Computed values

r²SCAN gives Mo substituted on the Al site at the Al3Sc (L1₂) Σ3 (112)[1-10] symmetric tilt boundary (boundary loaded with 0.61 solute atoms per nm²) a minimum Mo-Al distance of 2.61 Å, a minimum Mo-Sc distance of 3.03 Å, a Bader charge qB of the Mo impurity of -1.73 e and a GB expansion along the plane normal, referenced to the clean GB of 0.02 Å.